{"formula": "Si", "sg": "Fd-3m", "case": "lithium interstitial at the 30° Shockley partial, Burgers vector 1/6⟨112⟩, line along ⟨110⟩, glide plane (111), core structure: glide set, with its core atoms paired along the line, one defect per 15.4 Å of line", "xc": "r²SCAN", "shortest bond length of Li at the dislocation core in the +1 charge state [Å]": 2.67, "net atomic charge of Li at the dislocation core from Löwdin population analysis, charge state +1 [e]": 0.76, "lowest-energy site to core center distance (q = +1) [Å]": 1.1, "excess Voronoi cell volume in the defect-free core at its preferred segregation site (charge state +1) [%]": 3.1}